Calculated properties

compound & symmetry & case & functional & remark & lowest stable charge state q [e] \\
\hline
InAl3P4 & P-43m & Sb on Al's site, an ordered alloy & r2SCAN with HSE06 band edges & a charge may not be stable & -1 \\